Calculated properties

- HfO$_2$/SiO$_2$/Si$_{0.75}$Ge$_{0.25}$(001) (channel strained to Si), O atom (bonded to 3 Hf at 1.97 to 2.27 Å; 3.6 Å into the amorphous HfO2 from the SiO2/HfO2 interface nearest the channel's lower face) in a stack: HSE06 ΔSCF (remark: atoms' shifts narrowly missed their lab check; one small model of the interface; the alloy is an ordered stand-in; includes this model's interface dipole) O 1s XPS chemical shift referenced to the mean line in the interior of the amorphous SiO$_2$ above the channel -1.33 eV
- fluorine incorporated in place of oxygen in the amorphous InGaZnO$_4$ network, at an O site originally bonded to Zn at 1.96 Å, In at 2.03 Å, In at 2.08 Å: HSE06 (relaxed in HSE06) (remark: a learned potential made the glass; not checked against measurements; one site in one model; the ion has left its site, so it's more like an interstitial near a neutral vacancy; includes a lasting rearrangement of the glass) (+1/-1) charge transition level below the CBM 0.00 eV
- the reaction CH2CHCHCH2* + O* → CH2CHCHCH* + OH* on Ru(0001): rev-vdW-DF2 d(C–H) at the transition state for the bond being cleaved 1.49 angstrom, TS H···O distance (bond formation) 1.27 angstrom, rigid-slab imaginary frequency at the first-order saddle point, given as a positive number 1561 cm^-1, q$_{ads}$(TS), net Bader charge -1.15 e, zero-point energy contribution to the forward activation barrier -0.13 eV
- gas-phase reaction TeH(OtBu) → Te + tBuOH: transition-state theory on PBE0-D3(BJ) (remark: not checked against measurements; the products need a change of spin) log10 k$_{uni}$ (s⁻¹) in the high-pressure limit at 200 °C -4.2, log10 k$_{uni}$ (s⁻¹) in the high-pressure limit at 300 °C -1.2, log10 k$_{uni}$ (s⁻¹) in the high-pressure limit at 400 °C 1.0
- an N vacancy in a stack of monoclinic ZrO2(010) between TiN(001) electrodes, in the electrode's outer plane at interface 1, at a site bonded to 5 Ti, 9.2×10¹³ per cm²: LAK (remark: one site in one model; the oxide holds a little charge at the Fermi level; only its sign was checked against measurements) electron barrier shift (positive for an increase in effective work function) -0.06 eV
- freestanding InSe monolayer with one Se vacancy: rev-vdW-DF2 (remark: such values missed their lab check) acceptor ionization energy (0/-1) 1.75 eV, (0/-1) charge transition level below the CBM -0.29 eV, vacuum-aligned ε(0/-1) -4.40 eV, (-1/-2) charge transition level above the VBM 2.40 eV, (-1/-2) charge transition level below the CBM -0.94 eV, vacuum-aligned ε(-1/-2) -3.75 eV
- N DB with two Si back bonds and one Ga back bond near the Si$_3$N$_4$/Al$_{0.25}$Ga$_{0.75}$N interfaces on the polar faces, 1.4 Å into the amorphous Si3N4 from interface 1, the metal face, (0001), of Al0.25Ga0.75N against Si3N4, total charge 0, reaction: N• + H2 → N-H + H: r²SCAN+rVV10 (remark: one path at one site in one model; not checked against measurements) forward activation energy 0.55 eV, reverse energy barrier 0.40 eV, ΔE = E$_{final}$ − E$_{initial}$ 0.15 eV
- F_i defect in amorphous In-Ga oxide, cation ratio In:Ga = 2:1, at a site where it rests at charge -1 as a fluoride ion, with F bonded to Ga at 1.98 Å, In at 2.21 Å, In at 2.35 Å, Fermi level at the conduction band minimum, against ½F2: HISS (remark: a learned potential made the glass; not checked against measurements; one site in one model) formation energy in charge state -1 -4.16 eV
- displacement of H$_2$O from [In(NH$_2$OH)(H$_2$O)$_5$]³⁺ by NH$_2$OH to form [In(NH$_2$OH)$_2$(H$_2$O)$_4$]³⁺ in aqueous solution, ligand, in any protonation state: hydroxylamine: PBE0-D3(BJ)/SMD//B3LYP-D4 with 12 explicit outer waters (remark: the same calculation in ωB97M-V/SMD missed its lab check; the method's mean absolute error on like measurements is 2.2 log units) log K for binding at 25 °C 1.9
- antipolar Pbca phase of Hf$_{0.5}$Zr$_{0.5}$O$_2$ with Sc substituted on 6.25% of the cation sites and 1.56% of the O sites vacant for charge compensation, clamped to the polar phase's (111) plane at 0% biaxial strain, in its own lowest orientation, one quasi-random Hf15Zr15Sc2O63 cell: HSE06 on r²SCAN+rVV10 geometries (remark: not checked against measurements) HOMO offset relative to the polar Pca2_1 film, with levels aligned at the anions -0.10 eV, conduction band edge relative to that of the polar Pca21 film, with levels aligned at the anions 0.01 eV
- cubic CoAl (space group No. 221), freestanding [111]-oriented nanowire, 0.64 nm in diameter,, 14 atoms per repeat, as Al7Co7: r²SCAN on rescaled PBEsol geometries density of states at the Fermi level 0.314 states/(eV atom)
- A-La$_2$O$_3$, point defect Al$_\text{La}$, charge 0, C3 but nearly C3v symmetry, local vibrational mode: the highest of 3, 2-fold degenerate: HSE06 at r²SCAN's lattice (remark: its lab check passed, but had no case like this) harmonic vibrational wavenumber 676 cm^-1
- rock-salt LaTe (space group Fm-3m), r2SCAN structure: DFT (PBEsol) (remark: without dispersion, so weakly bound layers or chains may lie too far apart) v$_F$ (Fermi-surface average) 6.50 ×10⁵ m/s
- amorphous Ta2O5 with 4.7 OH per nm², reaction O-H* + Ru(EtCp)2 → O-Ru(EtCp)* + EtCpH (Ru(EtCp)2 = bis(ethylcyclopentadienyl)ruthenium), 1.27 nm² cell, gas at 10 Pa: transition-state theory on rev-vdW-DF2//r²SCAN+rVV10 (remark: this method missed its lab check on sticking probabilities; one patch of a glass that a learned potential made; the slab has a lower form) log10(r$_{net}$ / s⁻¹) per site at 150 °C, competing reactions neglected -6.9, log10(r$_{net}$ / s⁻¹) per site at 250 °C, competing reactions neglected -5.7, log10(r$_{net}$ / s⁻¹) per site at 350 °C, competing reactions neglected -5.1, log10(r$_{net}$ / s⁻¹) per site at 450 °C, competing reactions neglected -4.7
- the aqueous cleavage of the Si-Br bond of SiH3-Br by HF2⁻, 3 further explicit waters, etchant at 1 mol/L, associative path: ωB97M-V/SMD//B3LYP-D4 (remark: this method missed its lab check; no saddle was found, so a constrained structure stands in for it; in ωB97M-V/SMD it lies below a neighboring minimum, so is no barrier from that side) G$_{rel}$ of the 1st TS (forming Si–F bond, 25 °C, zero at separated reactants) 23.9 kJ/mol
- unpassivated Ir(111) surface, reaction Me* + H* → CH4 (ligand's removal by adsorbed hydrogen; following CH4 → Me* + H*), 1.02 nm² cell: r²SCAN+rVV10 R(H-C) in the transition-state geometry, new bond 1.51 angstrom, R(H-Ir) in the transition-state geometry, bond broken 2.94 angstrom, R(C-Ir) in the transition-state geometry, bond broken 2.24 angstrom, ν$_i$(TS), lower bound 896 cm^-1
- substrate-free 1L 2H-WSe$_2$ containing an intralayer Cr interstitial: r²SCAN+rVV10 with spin–orbit coupling (remark: the same atoms are lower as another defect; such values missed their lab check) acceptor ionization energy (0/-1) 1.40 eV, (0/-1) charge transition level below the CBM 0.01 eV, vacuum-aligned ε(0/-1) -3.69 eV
- In-Ga-Zn oxide (amorphous, 1:3:6 metal atomic ratio), Zn atom (bonded to 5 O; to 4 O without the defect; 3.84 Å from the defect) at interstitial H (charge -1; as a hydroxyl; nearest metals Zn at 2.4 Å, Zn at 2.5 Å, Zn at 2.6 Å, Ga at 2.6 Å and Zn at 3.0 Å): DFT (r2SCAN) (remark: such values missed their lab check; a learned potential made the glass; metals trap two of the electrons, and in HSE06 such forms are almost never as stable as charge +1; includes a lasting rearrangement of the glass) ⁶⁷Zn quadrupolar coupling constant C_Q 31.4 MHz, EFG asymmetry parameter η 0.72
- CHC overlayer on NiSi(010) (mixed Ni/Si termination, b < a < c), 1.16 nm² cell: rev-vdW-DF2 (remark: not checked against measurements; the surface itself rearranges) E$_f$ per adsorbate at 10.4 nm⁻² (average, referenced to CH$_4$(g) and H$_2$(g)) 3.59 eV
- gas-phase reaction cyclo[C(CH2)CHCHCHCH] → cyclo[C(CH2)CHCCHCH] + H: optB88-vdW//PBE0-D3(BJ) (remark: not checked against measurements) molar reaction enthalpy at 298 K 477.1 kJ/mol
- the gas-phase dissociative electron attachment e⁻ + SnH(NH2)2 → SnH(NH2)⁻ + NH2: ωB97M-V//ωB97X-D3(BJ) (remark: not checked against measurements) minimum energy thermochemically required for the reaction at 0 K 1.08 eV
- a-In-Ga-Zn-O (In:Ga:Zn = 1:4:1) containing an H_i defect, mean over 6 sites with 1 Ga around the site, Fermi level at the conduction band minimum, against ½H2: hybrid DFT (HSE06) (remark: a learned potential made the glass; not checked against measurements) E$_f$ (q = -1, hydride only at q = -1) 0.56 eV
- biaxially strained H-covered Si(001)-(2×1), ε = +1.5%, reaction GeH4(g) + H* → GeH3* + H2(g) (exchange with a surface group; the molecule's Ge atom gives one of its own H atoms to the leaving group, and takes the surface's) at a surface Si atom, 2.44 nm² cell: r²SCAN+rVV10 (remark: not checked against measurements) reactant adsorption energy (negative if bound) -0.20 eV, overall reaction energy, from separated reactants to separated products -0.30 eV, pre-desorption reaction energy, from separated reactants to adsorbed products -0.32 eV, E$_{des}$ of the gaseous product 0.02 eV
- single Hf-for-Mo substitution 1.7 Å deep in the Si-terminated (10$\bar{1}$1) slab of hexagonal MoSi$_2$: BEEF-vdW on rescaled rev-vdW-DF2 geometries (remark: the same calculation in rev-vdW-DF2 missed its lab check on pure metals) substitution energy E$_{sub}$ (Hf on the Mo site, elemental solid reference states) -0.26 eV, E$_{segr}$ from a like site at 4.6 Å depth to this site (negative if exothermic) -0.57 eV
- gas-phase electron-impact dissociative ionization e + WO(OH) → WO⁺ + OH + 2e: PBE0-D3(BJ)//ωB97X-D3(BJ) (remark: not checked against measurements) minimum energy thermochemically required for the reaction at 0 K 12.73 eV
- rutile-structured TiO$_2$ with 1 aluminum substituted for titanium and 1 interstitially incorporated hydrogen per 8 formula units, lowest arrangement found, (001) film at 0% biaxial strain, space group P1, the ideal rutile cell's axes a ≤ b: PBEsol on r²SCAN+rVV10 geometries (remark: not checked against measurements) site-averaged aa component of the Al Born effective charge tensor 3.59 e, avg. Al Born effective charge (BEC, bb component) 3.53 e, ⟨Z*$_{cc}$⟩ of Al 3.88 e, site-averaged aa component of the Ti Born effective charge tensor 5.72 e, avg. Ti Born effective charge (BEC, bb component) 5.89 e, ⟨Z*$_{cc}$⟩ of Ti 6.93 e
- polar Pca2₁ ZrO$_2$ with cation-site fractions of 6.25% Sc and 6.25% Nb, stress-free, one quasi-random Zr28Sc2Nb2O64 cell, uniform polarization reversal with the polar and spacer layers swapping roles: DFT (r2SCAN) (remark: the same calculation in r2SCAN+rVV10 missed its lab check; another path to the same state is lower; real films switch at far lower fields) homogeneous-switching coercive field from the path's steepest slope, forward 11.8 MV/cm, intrinsic switching field from the maximum slope of the energy path, backward 11.4 MV/cm
- gaseous GeClBr2⁻, singlet, anion of: dibromochlorogermyl radical: ωB97X-D3(BJ) germanium–chlorine distance 2.279 angstrom, centre-to-ligand Ge–Br distance 2.451 angstrom, angle Br-Ge-Br 98 deg, angle subtended at Ge by Br and Cl 97 deg
- reaction Rh(acac)3(g) + 9 NH3(g) → Rh(s) + 9 HCN(g) + 6 CO(g) + 39/2 H2(g), acac: acetylacetonate: rev-vdW-DF2 (remark: this method missed its lab check, putting depositions too far uphill) electronic contribution to the reaction energy 28.69 eV, Gibbs free energy change at 200 °C for gaseous reactants and products each at 1 bar 7.61 eV, Gibbs free energy change at 300 °C for gaseous reactants and products each at 1 bar 4.23 eV, Gibbs free energy change at 400 °C for gaseous reactants and products each at 1 bar 0.82 eV
- amorphous indium gallium oxide with an atomic In:Ga ratio of 1:5, O atom (of those within 4 Å) whose 1s level changes most at an O vacancy (charge 0): LAK ΔSCF on r²SCAN geometries (remark: not checked against measurements; a learned potential made the glass; some sites include a lasting rearrangement of the glass) O 1s core-level shift (CLS) averaged over 8 sites and referenced to the mean O binding energy in the defect-free film 0.09 eV, O 1s chemical shift with respect to the average O 1s binding energy in the defect-free film, lowest of 8 sites -0.62 eV, highest O 1s core-level shift among 8 sites, relative to the mean O 1s binding energy of the defect-free film 0.66 eV, intersite spread in the chemical shift of the O 1s photoelectron binding energy (1σ, 8 sites) 0.49 eV, O 1s BE shift vs. the defect-free film's O mean (average of the 4 sites with 3 Ga as bonded neighbors) 0.36 eV, O 1s core-level binding energy shift relative to the O average in the defect-free film, averaged over the 3 sites bonded to 1 In and 2 Ga -0.06 eV
- clean Si(001)-(2×1) surface with a nearby Ga atom in the nearest equivalent top site without a bond to the reaction site, reaction AsH3(g) → AsH2* + H* (dissociative adsorption) at the two atoms of one dimer (bare Si and bare Si), 2.36 nm² cell: transition-state theory on r²SCAN+rVV10 (remark: this method missed its lab check on barriers) base-10 logarithm of the rate constant (s⁻¹) at 800 °C, with the adsorbed state as the initial state 10.4, base-10 logarithm of the rate constant (s⁻¹) at 1000 °C, with the adsorbed state as the initial state 10.8
- the gas-phase dissociative ionization e⁻ + BiCl3 → BiCl2 + Cl⁺ + 2 e⁻: CCSD(T)//ωB97X-D3(BJ) (remark: not checked against measurements) minimum energy thermochemically required for the reaction at 0 K 15.94 eV